[B3LYP] RuCu16Si7O24 in P1, #1 (remark: the magnetic order is undecided): magnetic moment per atom = 0.0 Bohr magnetons per atom
[DFT (r2SCAN)] GeSi6C7 in R3, #146: magnetic moment per atom = 0.0 Bohr magnetons per atom
[r2SCAN+U] Ni12LiCsSb2O18 in P-1, #2: magnetic moment per atom = 0.0 Bohr magnetons per atom
[r2SCAN+rVV10] Sn2NF in Pccm, #49: magnetic moment per atom = 0.0 Bohr magnetons per atom
[DFT (r2SCAN)] double perovskite La2LiSbO6: magnetic moment per atom = 0.0 Bohr magnetons per atom
[DFT (r2SCAN)] Al4UC4 in I4/m, #87: magnetic moment per atom = 0.0 Bohr magnetons per atom
[r2SCAN+rVV10] Hg2OCl in P2/c, #13: magnetic moment per atom = 0.0 Bohr magnetons per atom
[DFT (r2SCAN)] HfSr4Ge3O12 in Im-3m, #229: magnetic moment per atom = 0.0 Bohr magnetons per atom
[DFT (r2SCAN)] Ca4SrO5 in I4/m, #87: magnetic moment per atom = 0.0 Bohr magnetons per atom
[DFT (r2SCAN)] Pd2IrTa in I4/mmm, #139: magnetic moment per atom = 0.0 Bohr magnetons per atom
[HSEsol] Cu3AsS4 in I-42m: magnetic moment per atom = 0.0 Bohr magnetons per atom
[DFT (r2SCAN)] CdGa35Al3N39 in R3 (remark: the magnetic order is undecided): magnetic moment per atom = 0.0 Bohr magnetons per atom